Simulation summary

At the HSE06 level, NiInAsO6 (P-31c) shows a theoretical Eg of 3.04 eV.
At the VASP (HSE06, coarse mesh) level, In4As3P subjected to a strain of −1% shows a base-10 logarithm of the direct electron Auger coefficient of -28.95 cm⁶/s, a log10 of the direct hole Auger coefficient Cp of -27.91 cm⁶/s and a valley offset ΔE from Γ to the lower of X and L of 1.02 eV.
At the VASP (LAK) level, the cation-first junction between In2PAs and underlying AlGaSb2 held at −1% strain (remark: positive if it keeps its carrier in the second material) shows a valence band offset (VBO) of 0.616 eV and a conduction band discontinuity of -0.477 eV.
At the r²SCAN+rVV10 level, CrUO5(SeO4) (P-1) shows a cell volume per atom of 15.1 Å3/atom.
According to r²SCAN+rVV10, NaTl2CoCl6 (Fm-3m, no. 225) has a density ρ of 4.95 g/cm3, a decomposition energy (negative if stable) of 40 meV atom⁻¹ and an atomisation energy per atom of 3.16 eV/atom.
At the r2SCAN level, ScPd2Si2 (I4/mmm, no. 139) shows a magnetic moment per atom of 0.00 μB/atom.
At the HSE06 level, cubic perovskite caesium magnesium fluoride shows a theoretical Eg of 9.09 eV.
At the r2SCAN level, Mg3Ir8Tl4Sn3 (P4/mmm, no. 123) shows a density ρ of 14.51 g/cm3, a decomposition energy (negative if stable) of 123 meV atom⁻¹, an atomisation energy per atom of 4.60 eV/atom and a total density of states (TDOS) at EF of 0.16 per eV per atom.